formula, space group, lab value, theory, result
γ′-TaCo3, -, "density 12.25 g/cm³ (α, Cu3Au type, X-ray density, metastable phase, X-ray diffraction)", r²SCAN, crystal density 12.54 g cm⁻³; N(EF) 0.671 per eV per atom
LiLa2VO6, P21/c, -, GGA-PBE, E_f -2.92 eV/atom
BaSnF4 (barium tin tetrafluoride), P4/mmm, -, r²SCAN, E_f -3.21 eV/atom
PTeO4F, P4/n, -, r2SCAN+rVV10, E_f -1.97 eV/atom